## Cu₂SrO₂ [I4̄2d]
DFT (r2SCAN) results
net magnetic moment: 0.00 μB/atom